Computed values

HSE06 at r2SCAN's lattice gives Ti on Si's site next to interstitial H in 4H-SiC in P63mc (4H polytype, charge -1, Cs symmetry) a bond length H-Ti (at the defect) of 1.735 Å.